[HSE06] Sr2ZnInO5 (Cmc21): maximum absolute site-projected moment within O spheres = 0.54 μB